We ran perturbation theory (r2SCAN) on As2CaMgZn in #156 (temperature: 900, bands: hse06, carriers: electrons, doping: 19) and found that its ε∞ used in AMSET is 9.3.